{"compound": "CaF2", "space_group": "Fm-3m", "system": "interstitial O", "method": "r2SCAN meta-GGA", "remark": "this charge state isn't settled", "shortest O–F separation, defect charge +2 [Å]": 1.64}